Simulation summary

At the DFT (LDA) level, the neutral point defect $\mathrm{v_{Si}}$ (next to 3 Si and 1 Sn) in ordered Sn$_{0.25}$Si$_{0.75}$ [R3m] (supercell of 28 atoms, under silicon-rich conditions) (remark: doubtful: it includes the strain energy of another functional's geometry) shows an energy of formation of 2.56 eV. According to DFT-PBEsol, niningerite (magnesium sulfide) has an E$_{form}$ of -1.49 eV per atom. In the lab, it shows a formation enthalpy of -346 kJ/mol (298.15 K). According to DFT-r2SCAN, Hf$_{2}$GeSiO$_{8}$ [I$\bar{4}$m2] has a calculated VBM–CBM gap of 5.54 eV. At the LAK level, the neutral point defect $\mathrm{v_{C}}$ (site 1 of 4) in MoSi$_{3}$C$_{4}$ [P3m1] (supercell size: 32 atoms) (remark: doubtful: the average over energy may be far from the value at the Fermi level itself, and can even change the other way) shows a density of states within about 0.4 eV of the Fermi energy of 0.286 states/eV per atom.